Crystal, System, Method, Remark, "rms width of the whole ESR spectrum from In, Ga and H hyperfine coupling [mT]", "Overall ESR hyperfine broadening from In, Ga and H nuclei (standard deviation σ, single dominant nucleus excluded) [mT]", Spin PR (fraction of the ~170-atom supercell)
amorphous InGaZnO4 of low density (4.75 g/cm³), "O vacancy holding one H (charge 0; as H on metal; the missing O was bonded to 2 In and 1 Ga; nearest metals Ga at 1.8 Å, In at 2.2 Å, In at 2.4 Å, Ga at 3.3 Å and Zn at 3.3 Å)", LAK on r2SCAN geometries, not checked against measurements; a learned potential made the glass; it may ionize in a larger cell; this form is never the stable one in HSE06, 118.8, 75.9, 0.045